[r²SCAN] La3Au8Sn3 [Immm]: unscreened plasma energy of free electrons = 3.26 eV, least unscreened plasma energy over polarisations = 2.91 eV, lowest plasmon = 11.39 eV, plasmonic quality −ε1/ε2 at 633 nm = 0.64, sunlight absorbed by an opaque piece = 35 %, daylight through a 10 nm film = 27 %
[r²SCAN] VW [Imma]: formation energy = -0.08 eV/atom
[r²SCAN] Ti6FeGa2 [P-62m]: resistivity times mean free path along worst axis = 23.8 ×10⁻¹⁶ Ω m², spin polarisation of current = 20 %
[r²SCAN] Ca2Ni4GaSi3 [P-4m2]: electrons per atom (filled shells, Si 3p) = 3.3, band centre from the Fermi level (filled shells, Si 3p) = -3.32 eV
[r²SCAN+rVV10] Ba2CuSnS5 [Cmc2_1]: hydrostatic bulk modulus = 35.7 GPa
[r²SCAN+U] Li5Cr2V3O10 [P-1]: mean Bader basin volume (Li) = 2.9 Å³, mean Bader basin volume (Cr) = 7.6 Å³, mean Bader basin volume (V) = 7.7 Å³, mean Bader basin volume (O) = 12.4 Å³
[r²SCAN] hexagonal Ni2In [P6_3/mmc]: permittivity at 633 nm (ε1) = -4.4, permittivity at 633 nm (ε2) = 11
[r²SCAN+SOC] C9H24Al2N2 [P2/c]: r2SCAN gap with the coupling = 5.43 eV
[r²SCAN] PtAg6Au5 [C2/m]: interband ε2 (3 eV) = 6.2, interband ε2 (5 eV) = 4.7
[r²SCAN] PdPt3Ga [Cmcm]: mean Bader charge (Pd) = -0.03 e, mean Bader charge (Pt) = -0.30 e, mean Bader charge (Ga) = 0.93 e
[r²SCAN] Co2RuIr2 [P-3m1]: interband ε2 (0.5 eV) = 140, interband ε2 (0.75 eV) = 96, interband ε2 (1 eV) = 78, interband ε2 (1.25 eV) = 61, interband ε2 (1.5 eV) = 60, interband ε2 (2 eV) = 38
[r²SCAN] BiNb3(PO4)6 [R3]: computed band gap = 2.88 eV